Calculated properties

At the DFT-PBEsol level, L12 TiZn3 (space group Pm-3m) (using the TiPd3 cell parameters) shows a bulk modulus K of 111 GPa.

According to PET-MAD-S 1.6 (machine-learned potential), Ba2HfO4 (barium hafnium oxide) (space group I4/mmm) has a bulk modulus K of 116 GPa.

At the GFN1-xTB (tight binding) level, zinc-blende SiGe (space group F-43m) shows a bulk modulus K of 76 GPa.

At the PET-MAD-S 1.6 (machine-learned potential) level, TeMoO6 (space group Cmcm) shows a bulk modulus K of 208 GPa.

At the PET-OMat-S (machine-learned potential) level, intermetallic AuInSn (space group F-43m) shows a bulk modulus K of 51 GPa.

According to DFT-PBE, hcp Tc (space group P63/mmc) has a bulk modulus K of 302 GPa. When Tc (P63/mmc) is measured, the bulk modulus is 281 GPa.

At the DFT-PBE level, intermetallic PtAl2 (space group I4/mmm) shows a bulk modulus K of 146 GPa.

At the SevenNet-0 (machine-learned potential) level, InGaSb2 (indium gallium antimonide) (space group Ima2) shows a bulk modulus K of 37 GPa.

At the SevenNet-l3i5 (machine-learned potential) level, intermetallic WMoAl10 (space group P312) shows a bulk modulus K of 130 GPa.

According to PET-OMAD-S (machine-learned potential), Ba2InVO6 (barium indium vanadium oxide) (space group P4/mmm) has a bulk modulus K of 139 GPa.

According to MACE-MPA-0 (machine-learned potential), Sr3HfMoO7 (strontium hafnium molybdenum oxide) (space group I4mm) has a bulk modulus K of 129 GPa.

At the EAM (force field) level, intermetallic NiAgPt2 (space group P4/mmm) shows a bulk modulus K of 223 GPa.